## a free-standing (101) film of 8 cation layers cut from polar orthorhombic (Pca21) ZrO2, polar axis c, at -1.5% biaxial strain, with 1 × (OH⁻ added on the positive face and H⁺ added on the negative face) per 36 Å² cell
one-shot HSE06 on r2SCAN+rVV10 orbitals and geometries results
remark: not checked against measurements; the bare film is only metastable
energy change from the bare film (per pair of charges put on the faces, taking up H2O, negative if favorable): -3.144 eV